Computed values

Ir4 S1 Sb4 Se3 [R3, No. 146] was studied in DFT-PBEsol, where its energy of mixing from IrSbSe and IrSbS in the P213 structure equals 8.670 meV/atom.